Computed values

The 119Sn Mössbauer spectrum of SrCuSn (Imm2) was studied in r2SCAN meta-GGA, where its average isomer shift relative to CaSnO$_3$ or SnO$_2$ equals 1.90 mm/s.
119Sn Mössbauer spectroscopy of Ba$_2$PdZn$_3$Sn$_4$ (P$\bar{4}$m2) was studied in r2SCAN meta-GGA, where its average isomer shift relative to CaSnO$_3$ or SnO$_2$ equals 2.08 mm/s.
Within r2SCAN meta-GGA, 119Sn Mössbauer spectroscopy of CaPd$_3$Sn$_2$ (Pnma) is found to have an average isomer shift relative to CaSnO$_3$ or SnO$_2$ of 1.76 mm/s.
119Sn Mössbauer spectroscopy of Ca$_2$Cu$_3$AuSn$_4$ (P$\bar{4}$m2) was studied in r2SCAN meta-GGA, where its average isomer shift relative to CaSnO$_3$ or SnO$_2$ equals 1.91 mm/s.